First-principles data

At the PET-OMAD-S (machine-learned potential) level, SrCa2Se3 (P-3m1) shows a B0 of 48 GPa.
According to PBEsol, Ba2TeO (P4/mmm) has a B0 of 40 GPa.
At the SevenNet-l3i5 (machine-learned potential) level, TaNb2Rh3 (P4/mmm) shows a B0 of 231 GPa.
At the LDA level, CaMgTe2 (R-3m) shows a B0 of 49 GPa.
According to N12, BeOsGe (I4mm) has a B0 of 233 GPa.
At the PBEsol level, BaIn2Se4 (I422) shows a B0 of 28 GPa.
At the HSE06 level, ZrZnGa2 (P4/mmm) shows a B0 of 109 GPa.
At the PET-OMAD-S (machine-learned potential) level, VHfNbC3 (P-3m1) shows a B0 of 266 GPa.